- CuAlP2S6 in R3: r2SCAN+rVV10 vibrational free energy (50 K) 51 meV/atom, vibrational free energy (100 K) 49 meV/atom, vibrational free energy (200 K) 36 meV/atom, vibrational free energy (298 K) 15 meV/atom, vibrational free energy (600 K) -90 meV/atom, vibrational free energy (1000 K) -285 meV/atom
- scandium copper germanide ScCuGe in P-62m: DFT-r2SCAN vibrational free energy (50 K) 33 meV/atom, vibrational free energy (100 K) 30 meV/atom, vibrational free energy (200 K) 13 meV/atom, vibrational free energy (298 K) -14 meV/atom, vibrational free energy (600 K) -141 meV/atom, vibrational free energy (1000 K) -368 meV/atom
- O5Se2Sr in P-1: DFT-r2SCAN vibrational free energy (50 K) 62 meV/atom, vibrational free energy (100 K) 59 meV/atom, vibrational free energy (200 K) 46 meV/atom, vibrational free energy (298 K) 25 meV/atom, vibrational free energy (600 K) -77 meV/atom, vibrational free energy (1000 K) -267 meV/atom
- yttrium molybdenum nitride YMoN3 in Ama2: DFT-r2SCAN vibrational free energy (50 K) 71 meV/atom, vibrational free energy (100 K) 70 meV/atom, vibrational free energy (200 K) 61 meV/atom, vibrational free energy (298 K) 44 meV/atom, vibrational free energy (600 K) -41 meV/atom, vibrational free energy (1000 K) -209 meV/atom
- La2ZnRuO6 in R-3: DFT-r2SCAN vibrational free energy (50 K) 53 meV/atom, vibrational free energy (100 K) 51 meV/atom, vibrational free energy (200 K) 39 meV/atom, vibrational free energy (298 K) 18 meV/atom, vibrational free energy (600 K) -85 meV/atom, vibrational free energy (1000 K) -278 meV/atom
- Ge3Se2Te in P3m1: r2SCAN+rVV10 vibrational free energy (50 K) 20 meV/atom, vibrational free energy (100 K) 14 meV/atom, vibrational free energy (200 K) -13 meV/atom, vibrational free energy (298 K) -52 meV/atom, vibrational free energy (600 K) -215 meV/atom, vibrational free energy (1000 K) -491 meV/atom
- Ni2CoTeO6 in R3: r2SCAN+U vibrational free energy (50 K) 69 meV/atom, vibrational free energy (100 K) 68 meV/atom, vibrational free energy (200 K) 60 meV/atom, vibrational free energy (298 K) 46 meV/atom, vibrational free energy (600 K) -34 meV/atom, vibrational free energy (1000 K) -195 meV/atom
- NdAg2Ge2 in I4/mmm: DFT-r2SCAN vibrational free energy (50 K) 22 meV/atom, vibrational free energy (100 K) 16 meV/atom, vibrational free energy (200 K) -10 meV/atom, vibrational free energy (298 K) -47 meV/atom, vibrational free energy (600 K) -205 meV/atom, vibrational free energy (1000 K) -475 meV/atom